DFT results

GGA-PBEsol predicts that CeSi (Pnma, orthorhombic) has a d_max from Ce to its first coordination shell of 3.163 Å.

GGA-PBEsol gives Mg4Ce2PtCu (Amm2, orthorhombic) a d_max from Ce to its first coordination shell of 3.396 Å.

r²SCAN gives CeRu2CP (Cmcm, orthorhombic) (+1.5% equibiaxial strain in (001)) a d_max from Ce to its first coordination shell of 2.679 Å and a lattice strain Δd/d0 of the (001) planes of -1.226 %.